Calculated properties

Task: estimate the DFT-r2SCAN result for BaInGaTe4 (P-42m).
Answer: crystallographic density Dx 5.290 g/cm3, average nearest-neighbor distance 2.813 Å, length of lattice vector a 8.641 Å, lattice parameter c 6.998 Å and mean In-site bond distance (CN = 4) 2.808 Å

Q: What does r2SCAN+rVV10 give for BN (P63/mmc) (started as NiAs type)?
A: The crystallographic density Dx is 3.837 g/cm3, the average nearest-neighbor distance is 1.751 Å, the length of lattice vector a is 2.490 Å, the lattice parameter c is 4.000 Å and the shortest interatomic distance involving B is 1.751 Å.
As measured, BN (phase not stated) has a density of 2.2 g/cm³ (293 K).

Task: estimate the DFT-r2SCAN result for NbTaGe (Fmmm, no. 69).
Answer: crystallographic density Dx 11.10 g/cm3, average nearest-neighbor distance 2.663 Å and mean interatomic distance between niobium and its 5 nearest neighbouring atoms 2.720 Å

Task: estimate the DFT-r2SCAN result for LaMg2Cu2 (I4/mmm).
Answer: crystallographic density Dx 4.961 g/cm3, average nearest-neighbor distance 2.737 Å, length of lattice vector a 4.136 Å, lattice parameter c 12.31 Å and mean La-site bond distance (CN = 16) 3.443 Å